Calculated properties

Compound & Space group & System & Method & Remark & Result \\
\hline
m-HfO$_{2}$ & - & Ti in an interstitial position, overall spin moment 1 μB when the defect charge is -1, 0 μB when it is -2 & HISS & such barriers missed their lab check, and real ones can be far lower & classical electron-capture energy barrier from the crossing of the configuration-coordinate curves, initial charge -1 0.10 eV; ΔE$_{b}$ for e⁻ capture (Marcus), initial charge state -1 0.09 eV \\
GaN & - & As substituting for N, overall spin moment 1 μB when the defect charge is +1, 0 μB when it is 0 & HISS & from an extrapolated curve; such barriers missed their lab check, and real ones can be far lower & classical activation energy for hole capture at charge 0, from the CC diagram 0.01 eV \\
α-Al2O3 & R-3c & Pd on Al's site, net spin 1 μB at charge -2 and 0 μB at charge -3 & HISS & such barriers missed their lab check, and real ones can be far lower & classical electron-capture energy barrier from the crossing of the configuration-coordinate curves, initial charge -2 0.00 eV; ΔE$_{b}$ for e⁻ capture (Marcus), initial charge state -2 0.01 eV \\
monoclinic ZrO$_{2}$ & P2$_{1}$/c & Cr substituting for Zr, overall spin moment 1 μB when the defect charge is +1, 2 μB when it is 0 & r2SCAN meta-GGA & the host also self-traps holes; from an extrapolated curve; such barriers missed their lab check, and real ones can be far lower & classical activation energy for hole capture at charge 0, from the CC diagram 0.02 eV; Marcus hole-capture barrier, q = 0 0.03 eV \\
Si & - & Y in an interstitial position, overall spin moment 2 μB when the defect charge is +1, 3 μB when it is 0 & r2SCAN meta-GGA & the spin is unsure; from an extrapolated curve; such barriers missed their lab check, and real ones can be far lower & classical electron-capture energy barrier from the crossing of the configuration-coordinate curves, initial charge +1 0.10 eV; classical activation energy for hole capture at charge 0, from the CC diagram 1.82 eV \\
beta-Si$_{3}$N$_{4}$ & P6$_{3}$/m & Ge substituting for Si adjacent to a vacancy on the N sublattice, N site type: 3 × Si at mean 1.74 Å, spin polarization 0 μB at q = -1 and 1 μB at q = -2, metastable minimum used for q = -1 & DD-r2SCAN & from an extrapolated curve; such barriers missed their lab check, and real ones can be far lower & classical electron-capture energy barrier from the crossing of the configuration-coordinate curves, initial charge -1 0.14 eV \\
4H-SiC & - & N substituting for C adjacent to H in an interstitial position, quasi-cubic C site, spin moment 1 μB in charge state +1 and 0 μB in charge state 0 & r2SCAN meta-GGA & one charge is never the lowest (negative U); the carrier changes its orbital on the way; such barriers missed their lab check, and real ones can be far lower & classical electron-capture energy barrier from the crossing of the configuration-coordinate curves, initial charge +1 1.34 eV; ΔE$_{b}$ for e⁻ capture (Marcus), initial charge state +1 1.60 eV; Marcus hole-capture barrier, q = 0 0.10 eV \\
GaAs & - & Ir in an interstitial position, overall spin moment 1 μB when the defect charge is +2, 2 μB when it is +1 & HSE06 hybrid DFT & the spin is unsure; such barriers missed their lab check, and real ones can be far lower & classical electron-capture energy barrier from the crossing of the configuration-coordinate curves, initial charge +2 2.49 eV; Marcus hole-capture barrier, q = +1 0.01 eV \\
InGaZnO4 & P2/m & Al on Zn's site next to a vacancy of O, with its cations ordered, on the O site with 2 Ga + 2 Zn neighbours at a mean 2.03 Å, net spin 1 μB at charge +2 and 0 μB at charge +1, in a metastable form at charge +2 & DD-r2SCAN & one charge is never the lowest (negative U); the pair isn't bound at some charges; such barriers missed their lab check, and real ones can be far lower & classical electron-capture energy barrier from the crossing of the configuration-coordinate curves, initial charge +2 0.12 eV; ΔE$_{b}$ for e⁻ capture (Marcus), initial charge state +2 0.05 eV; classical activation energy for hole capture at charge +1, from the CC diagram 0.17 eV; Marcus hole-capture barrier, q = +1 0.17 eV \\
α-quartz SiO$_{2}$ & - & C in an interstitial position, overall spin moment 0 μB when the defect charge is +2, 1 μB when it is +1 & HISS & the same atoms are lower as another defect; one charge is never the lowest (negative U); the carrier changes its orbital on the way; one vibration describes it poorly; such barriers missed their lab check, and real ones can be far lower & classical activation energy for hole capture at charge +1, from the CC diagram 0.12 eV; Marcus hole-capture barrier, q = +1 0.01 eV \\
β-Ga$_{2}$O$_{3}$ & C2/m & Tc substituting for Ga, Ga site type: 4 × O at mean 1.84 Å, spin polarization 1 μB at q = +3 and 2 μB at q = +2, metastable minimum used for q = +2 & HISS & such barriers missed their lab check, and real ones can be far lower & classical electron-capture energy barrier from the crossing of the configuration-coordinate curves, initial charge +3 1.54 eV; ΔE$_{b}$ for e⁻ capture (Marcus), initial charge state +3 1.64 eV \\